Calculated properties

Y₂Au₃Ga₆ in P6̄2m, No. 189; DFT (r2SCAN); reflectivity at 450 nm 60 %; reflectivity at 550 nm 50 %; reflectivity at 633 nm 52 %; reflectivity at 650 nm 52 %
C₁₄H₁₃NO₆ in P1̄, No. 2; r²SCAN with spin–orbit coupling; bandgap (r2SCAN, SOC included) 1.66 eV
BaIn2ThCl8 in Pmmm; r²SCAN+rVV10; average Bader volume of Ba 26.6 Å³; average Bader volume of In 29.1 Å³; average Bader volume of Th 20.0 Å³; average Bader volume of Cl 30.8 Å³
SrMgPt₂Sn in I4̄m2, No. 119; DFT (r2SCAN); PDOS(E_F) of strontium 4d orbitals per eV per atom of Sr 0.37; PDOS(E_F) of platinum 5d orbitals per eV per atom of Pt 0.28; PDOS(E_F) of tin 5s orbitals per eV per atom of Sn 0.062; PDOS(E_F) of tin 5p orbitals per eV per atom of Sn 0.64
Cu₂CoSn₃S₈ in R3̄m, No. 166; DFT (r2SCAN); Co quadrupolar coupling magnitude 6.81 MHz; highest ν_NQR(Co) 1.46 MHz; principal EFG component V_zz at the Sn site -3.78 ×10²¹ V/m²; quadrupole asymmetry parameter for tin 1
BaMgAl₂Si in Imm2, No. 44; DFT (r2SCAN); elastic modulus c11 87.6 GPa; elastic modulus c12 25.4 GPa; elastic modulus c13 32.1 GPa; elastic modulus c22 109 GPa; elastic modulus c23 36.3 GPa; elastic modulus c33 96.9 GPa
AcOI (actinium oxyiodide) in P4/nmm, No. 129; r²SCAN+rVV10; ΔH_f -3.11 eV/atom
Sc₃Hf₄TiN₈ in R3̄m, No. 166; DFT (r2SCAN); Ti quadrupolar coupling magnitude 2.40 MHz; highest ν_NQR(Ti) 0.515 MHz
Pb₂Cd₃(SeO₃)₄I₂ in P2/c, No. 13; DFT (r2SCAN); electron effective mass 0.54 mₑ
ScTiGe in P4/nmm, No. 129; DFT (r2SCAN); number of electrons in occupied 3d states per Sc atom 1.8; barycentre of the filled part of the Sc 3d band referenced to the Fermi energy -1.77 eV; number of electrons in occupied 3d states per Ti atom 2.9; barycentre of the filled part of the Ti 3d band referenced to the Fermi energy -1.49 eV; number of electrons in occupied 4s states per Ge atom 1.4; barycentre of the filled part of the Ge 4s band referenced to the Fermi energy -8.85 eV
Cu14AlSi in Amm2; DFT (r2SCAN); σ_abs/V for a small spherical nanoparticle in water at λ = 400–700 nm 21 μm²/μm³; σ_abs/V for a small spherical nanoparticle in water at λ = 700–1350 nm 2.6 μm²/μm³
LiMgRhO₄ in Imma, No. 74; DFT (r2SCAN); E_hull 47 meV atom⁻¹; cohesive energy E_c 4.56 eV/atom; crystallographic density D_x 4.37 g cm⁻³